We ran PET-OMat-S (machine-learned potential) on ordered PbS0.75Te0.25 in C2/c, #15 and found that its enthalpy of formation is -0.49 eV per atom.
We ran DFT (r2SCAN) on TmZnSn intermetallic in P63/mmc, #194 (remark: doubtful: the cells may be in different spin or electronic states, so their differences needn't come from the stated change) and found that its enthalpy of formation is -0.54 eV per atom.
When Fe5Al4Si in P4/mmm is calculated with PET-OMat-S (machine-learned potential), the enthalpy of formation is -0.38 eV per atom.
When F7PSi in P-1, #2 is calculated with DFT (LDA), the enthalpy of formation is -2.55 eV per atom.
We ran PET-OMat-S (machine-learned potential) on Sc3Te4 (scandium telluride) in C2/m, #12 and found that its enthalpy of formation is -1.25 eV per atom.
When MnCr2PbSe6 (manganese chromium lead selenide) in R3, #146 is calculated with DFT-PBEsol, the enthalpy of formation is -0.36 eV per atom.
When CuS2F in C2221 is calculated with SevenNet-0 (machine-learned potential), the enthalpy of formation is -0.57 eV per atom.
When Sc2AsPO6 in R3m is calculated with DFT (r2SCAN), the enthalpy of formation is -2.68 eV per atom.
When BiGa2Sb in P-4m2, #115 is calculated with DFT (LDA), the enthalpy of formation is -0.05 eV per atom.
When Sc3IrZn2 intermetallic in I4/mmm, #139 (ordered I4/mmm structure with 67% unlike-atom pairs) is calculated with PET-OMat-S (machine-learned potential), the enthalpy of formation is -0.63 eV per atom.
When Ta3Nb4Ru6 intermetallic in R-3m, #166 is calculated with PET-OMat-S (machine-learned potential), the enthalpy of formation is -0.20 eV per atom.
When La2Y4Li5Cd intermetallic in I4/mmm, #139 is calculated with SevenNet-l3i5 (machine-learned potential), the enthalpy of formation is 0.07 eV per atom.
We ran hybrid DFT (HSE06) on Ag3InSb2 (silver indium antimonide) in Cmcm, #63 (remark: doubtful: it includes the strain energy of another functional's geometry) and found that its enthalpy of formation is 0.06 eV per atom.
We ran AM05 on As6Ga2InSb3 in P3m1, #156 and found that its enthalpy of formation is 0.00 eV per atom.
When MnN2Si in P63/mmc, #194 is calculated with RPA@PBEsol (remark: not the ground state; doubtful: it includes the strain energy of another functional's geometry), the enthalpy of formation is -0.08 eV per atom.
We ran PET-MAD-S 1.6 (machine-learned potential) on Ge4SSe2Te in R3m and found that its enthalpy of formation is -0.12 eV per atom.
When Cs3Na6SbAs2O12 in I222 is calculated with hybrid DFT (HSE06), the enthalpy of formation is -1.70 eV per atom.
When Cu6Pd2BiSb in P-6m2 is calculated with DFT (LDA), the enthalpy of formation is 0.24 eV per atom.
When Hg8S6TeSe in Pm is calculated with DFT-PBEsol (remark: doubtful: two programs disagree under PBEsol), the enthalpy of formation is -0.16 eV per atom.
We ran DFT-PBEsol on BaYAgTe3 (barium yttrium silver telluride) in Cmcm, #63 and found that its enthalpy of formation is -1.27 eV per atom.
When C6H4Br2O2S in Pc, #7 is calculated with r2SCAN+D3(BJ), the enthalpy of formation is -0.19 eV per atom.
We ran DFT-PBEsol on Ca4MgSe5 (calcium magnesium selenide) in R-3m, #166 and found that its enthalpy of formation is -1.88 eV per atom.
When Sr3Ag2Zn2Sb4 in P-3m1 is calculated with SOGGA, the enthalpy of formation is -0.58 eV per atom.
We ran rev-vdW-DF2 on 1T-Se2Ta and found that its enthalpy of formation is -0.79 eV per atom.